Computed values

compound; space group; case; theory; remark; formation energy per atom [eV atom⁻¹]
Y3Zn2Ga; P4/mmm; -; GGA-PBEsol; -; -0.46
Al2In2NPAs2; Pmm2; -; GAM; -; 0.19
In2Po5; C2/m; sheet, 1 layer; r2SCAN+D3(BJ); -; -0.10
Y2TaNbN4O2; C2; -; GGA-PBEsol; -; -2.01
Pd6In5Sn3; Cm; -; GGA-PBEsol; -; -0.43
ordered SrS0.25Se0.75; P2/c; -; r2SCAN meta-GGA; -; -2.40
Na2TlPO4; I-42m; -; MACE-MPA-0 (machine-learned potential); -; -2.09
Sr2SnI6; C2/m; -; optB86b-vdW; doubtful: it includes the strain energy of another functional's geometry; -1.66
MgHg2Te3; Cmc2_1; -; MACE-MPA-0 (machine-learned potential); -; -0.42
Sr2TaNbN2O4; I4; -; MS-B86bl; -; -2.21
Ca3Pd2Au; P4/mmm; -; HSE06 hybrid DFT; doubtful: it includes the strain energy of another functional's geometry; -0.74
Ba2TiSe4; I4/mmm; -; HSE06 hybrid DFT; doubtful: it includes the strain energy of another functional's geometry; -1.83
SnHg3Se4; I-42m; -; SCAN; doubtful: it includes the strain energy of another functional's geometry; -0.15
Y4Ni2SiGe3; Cm; -; HSE06 hybrid DFT; doubtful: it includes the strain energy of another functional's geometry; -0.91
Ga3Al2BAs6; C2; -; GGA-PBEsol; -; -0.24
ullmannite-type IrSbSe; P213; -; r2SCAN meta-GGA; -; -0.56